r2SCAN gives the CNb(10-10) surface (space group P63/mmc, no. 194) (remark: on (10−10), O next to Nb, H to C) a DFT-r2SCAN energy of side-by-side H2O dissociation products of -1.45 eV.
r2SCAN gives Pd3Zn23 (space group P-6, no. 174) a cell volume per atom of 14.0 A^3/atom.
r2SCAN predicts that As24GaGdGe15P8Zn15 (space group P1, no. 1) (remark: the magnetic order is undecided) has a highest magnetic moment on any atom of 6.98 Bohr magnetons, a Js of 0.06 T and an E(lowest non-FM order) − E(FM) of 0.0 meV per magnetic atom.
r2SCAN predicts that the Cu2NiSiTe4(110) surface (space group I-42m, no. 121) has a surface energy of 0.38 J/m².
r2SCAN gives Pd6In2B (space group Fm-3m) a G of 37 GPa and a Young modulus of 102 GPa.
band alignment in G0W0 (on r2SCAN's bands) predicts that the Al4Ge3O24Sb4Si(100) surface (space group Pmm2, no. 25) has an ionization energy (G0W0) of 9.85 eV and a depth of the G0W0 conduction band minimum below the vacuum level at the most stable surface of 4.97 eV.
r2SCAN+rVV10 predicts that Al3Br2Li5Se6 (space group I-43m, no. 217) has a magnetic moment per atom of 0.00 μ_B/atom.
HSE06 gives RhSn10Ge4SbO32 (space group F222) a cell volume per atom of 11.2 A^3/atom.
r2SCAN predicts that K2LiV5O14·5H2O (space group P-1, no. 2) has a G of 10 GPa and a Young modulus of 27 GPa.
r2SCAN predicts that Sc3HfC2 (space group R-3m) has a formation energy of -0.61 eV atom⁻¹.
r2SCAN predicts that the Ir5Po2Rh2Sn6(0001) surface (space group P-3m1, no. 164) (slab: large) has a hydrogen adsorption energy calculated with the r²SCAN functional of 0.44 eV, an oxygen adsorption energy calculated with the r²SCAN functional of 2.19 eV and a r2SCAN adsorption energy of H relative to that of O of -1.75 eV.
r2SCAN+rVV10 gives C5N10Na12 (space group C2/m, no. 12) a cell volume per atom of 14.3 A^3/atom.